First-principles data

At the GGA-PBEsol level, the band of the antisymmetric As-H stretch of AsH2 bonded to Ge (one mode per cell) at the reacting site after the step AsH3(g) → AsH2* + H* (at the two atoms of one dimer (bare Ge and bare Ge)) on otherwise hydrogen-saturated 2×1 silicon (001) surface (2.4 nm² supercell) (remark: not checked against measurements; the product may have lower forms) shows an absolute IR intensity A per cell (E-field perpendicular to the surface) of 3.0 km/mol.
At the rev-vdW-DF2 level, the band of the torsion of OH bonded to Si (one mode per cell) at the reacting site before the step O-Hf(C5H5)(NMe2)2* → O-HfH(C5H5)(NMe2)* + MeN=CH2 (earlier: HfCp(NMe2)3 binds at O-H and loses NMe2 as HNMe2) on α-cristobalite SiO<sub>2</sub>(101) with a single-silanol density of 4.9 nm⁻² (1.6 nm² supercell) (remark: not checked against measurements) shows an absolute IR intensity A per cell (E-field perpendicular to the surface) of 1.8 km/mol.